Calculated properties

HgGa4As4S [R3m]; DFT (r2SCAN); mercury electric field gradient (Vzz): -22.2 ×10²¹ V/m²; (Vxx − Vyy)/Vzz at the Hg site: 0.00; magnitude of e²qQ/h at the Hg site: 208 MHz; highest ν_NQR(Hg): 104 MHz
Y5Sc4Ir4 [#87]; DFT (r2SCAN); iridium electric field gradient (Vzz): -21.8 ×10²¹ V/m²; (Vxx − Vyy)/Vzz at the Ir site: 0.75
CaLaY2Fe [P4/mmm]; DFT (r2SCAN) (remark: With all its spins parallel, the crystal lies 7.8 meV per spin above this order in r2SCAN, which is far more than in the model. So its spins don't follow the model, and none of these values can be relied on); mean spins by Hirshfeld partitioning (Fe): 1.33 μB
Mg4Au [#87]; DFT (r2SCAN); gold electric field gradient (Vzz): 3.64 ×10²¹ V/m²; (Vxx − Vyy)/Vzz at the Au site: 0.00
Fe5Co3 [#44]; r2SCAN+SOC; magnetic anisotropy constant K: 0.10 MJ/m³; magnetic anisotropy ΔE: 0.0072 meV per magnetic atom; BH_max limit: 194 kJ/m³
Mg2RuH4 [#63], T = 300 K; DFT (r2SCAN); heat-capacity-weighted anharmonic linewidth-to-frequency ratio in percent: 3.5
molybdenite (MoS2) [#194], Ta-for-Mo substitution adjacent to a P-for-S substitution; hybrid DFT (HSE06); (0/-) charge transition level above the VBM: 0.11 eV
VCoNiRh [#47]; r2SCAN+SOC; orbital magnetic moment of nickel with spins along the b axis: 0.017 μB; orbital magnetic moment of rhodium with spins along the b axis: 0.024 μB
CaPbO3 [Pnma]; r2SCAN+SOC (remark: The undoped crystal's own electrons and holes change the coefficient by 10 μV/K or more up to 10¹⁸ per cm³ at 900 K, and the second set's often at heavier doping and lower temperature too. Those values hang on the gap, and on giving electrons and holes the same relaxation time. r2SCAN usually makes a gap too narrow. HSE06 gives these bands a gap of 1.70 eV); Sa (undoped, 600 K): -572 uV/K; b-axis Seebeck coefficient αb (undoped, T = 600 K): -450 uV/K; undoped c-axis Seebeck coefficient at 600 K: -683 uV/K
Pd12Au6Sb [#148]; DFT (r2SCAN); gold electric field gradient (Vzz): -0.90 ×10²¹ V/m²; (Vxx − Vyy)/Vzz at the Au site: 0.47; magnitude of e²qQ/h at the Au site: 11.9 MHz; highest ν_NQR(Au): 6.18 MHz
C3H10HgI3N [#14]; r2SCAN+rVV10; magnitude of e²qQ/h at the Hg site: 183 MHz; highest ν_NQR(Hg): 104 MHz
Ca2FeRuB2 [#115]; r2SCAN+SOC; mL(Fe) with spins along the c direction: 0.041 μB; mL(Ru) with spins along the c direction: 0.013 μB